Calculated properties

formula; symmetry; case; functional; remark; result
rhombohedral TaNb₃Co₈; No. 160; -; LDA; -; electronic density of states near the Fermi level (within about 0.4 eV) 1.489 states/eV per atom
trigonal Hf₂SSeTe₂; No. 156; P3m1 configuration, 40% heteroatomic pairs; optB88-vdW; -; electronic density of states near the Fermi level (within about 0.4 eV) 0.209 states/eV per atom
monoclinic Ge₆C₅; No. 12; -; PBEsol; -; electronic density of states near the Fermi level (within about 0.4 eV) 0.255 states/eV per atom
TiIr3Al8; Cmmm; -; PBE; -; electronic density of states near the Fermi level (within about 0.4 eV) 0.374 states/eV per atom
HfMn3Fe3SiGe5; P2; +0.8% biaxial strain in the (100) plane; PBEsol; -; "electronic density of states near the Fermi level (within about 0.4 eV) 0.681 states/eV per atom; spin polarization near EF -23.89 %; largest local spin magnetic moment μ_spin 1.829 μB; strain-induced change in total energy 1.995 meV per atom; mean in-plane stress σ∥ (positive = tensile) 2.971 GPa"
HfZr2NbO8; P-4m2; -; PBE; doubtful; electronic density of states near the Fermi level (within about 0.4 eV) 0.257 states/eV per atom
orthorhombic Fe₃CoPd₄Ni₄; No. 25; ε_biax = -0.8% in the (001) plane; PBEsol; -; "electronic density of states near the Fermi level (within about 0.4 eV) 0.836 states/eV per atom; spin polarization near EF -58.18 %; largest local spin magnetic moment μ_spin 3.074 μB; strain-induced change in total energy 1.451 meV per atom; mean in-plane stress σ∥ (positive = tensile) -2.550 GPa"
tetragonal Ta₃W₂Cr₃N₄; No. 99; at 2 GPa; PBE; -; electronic density of states near the Fermi level (within about 0.4 eV) 0.379 states/eV per atom
trigonal Ta₃CN₂; No. 164; -; PBEsol; -; electronic density of states near the Fermi level (within about 0.4 eV) 0.375 states/eV per atom
tetragonal SMoO₆; No. 127; -; PBEsol; -; electronic density of states near the Fermi level (within about 0.4 eV) 0.223 states/eV per atom
hexagonal TaNbC₂; No. 174; ε_biax = -1.5% in the (0001) plane; LDA; -; "electronic density of states near the Fermi level (within about 0.4 eV) 0.523 states/eV per atom; strain-induced change in total energy 7.574 meV per atom; mean in-plane stress σ∥ (positive = tensile) -5.444 GPa"
monoclinic Th₂Sb₂SeS; No. 11; at 3 GPa; SCAN; -; electronic density of states near the Fermi level (within about 0.4 eV) 0.496 states/eV per atom
orthorhombic Na₉Ga₄; No. 63; ε_biax = -1.5% in the (001) plane; r²SCAN+D4; doubtful; electronic density of states near the Fermi level (within about 0.4 eV) 0.391 states/eV per atom
hexagonal ReSeO₆; No. 191; -; TPSS; doubtful; electronic density of states near the Fermi level (within about 0.4 eV) 0.196 states/eV per atom
monoclinic WMo₃S₄Te₄; No. 6; ε_biax = +1.5% in the (001) plane; r²SCAN+D3(BJ); -; "electronic density of states near the Fermi level (within about 0.4 eV) 0.313 states/eV per atom; strain-induced change in total energy 5.813 meV per atom; mean in-plane stress σ∥ (positive = tensile) 2.757 GPa"
Th5Sb3; P63/mcm; -; r²SCAN+D3(BJ)+SOC; -; electronic density of states near the Fermi level (within about 0.4 eV) 0.974 states/eV per atom
cubic CuO (cupric oxide); No. 225; -; LAK; -; electronic density of states near the Fermi level (within about 0.4 eV) 0.763 states/eV per atom
tetragonal RbAgCuBr₄; No. 119; -; PBEsol; -; electronic density of states near the Fermi level (within about 0.4 eV) 0.197 states/eV per atom
cubic YB₁₂ (yttrium dodecaboride); No. 225; lattice fixed to that of ZrB₁₂; RPBE; doubtful; electronic density of states near the Fermi level (within about 0.4 eV) 0.074 states/eV per atom
Ta4Ti3C7; Cm; -; PBEsol; -; electronic density of states near the Fermi level (within about 0.4 eV) 0.297 states/eV per atom
orthorhombic MnCoNi₂; No. 47; +1% [001] uniaxial strain, lateral dimensions fixed; PBEsol; -; "electronic density of states near the Fermi level (within about 0.4 eV) 1.270 states/eV per atom; largest local spin magnetic moment μ_spin 2.776 μB; strain-induced change in total energy 1.160 meV per atom; longitudinal stress in uniaxial tension (+) or compression (−) 3.554 GPa"
ZrWN2; P-6; -2% biaxial strain in the (0001) plane; r2SCAN; -; "electronic density of states near the Fermi level (within about 0.4 eV) 0.146 states/eV per atom; strain-induced change in total energy 19.16 meV per atom; mean in-plane stress σ∥ (positive = tensile) -12.91 GPa"
W3MoS4Te4; Pm; +3% uniaxial strain along [010]; r²SCAN+D3(BJ); -; "electronic density of states near the Fermi level (within about 0.4 eV) 0.266 states/eV per atom; strain-induced change in total energy 7.886 meV per atom; longitudinal stress in uniaxial tension (+) or compression (−) 3.735 GPa"
CuZnCr4O8; I-4m2; -; PBEsol; -; "electronic density of states near the Fermi level (within about 0.4 eV) 0.349 states/eV per atom; largest local spin magnetic moment μ_spin 2.150 μB"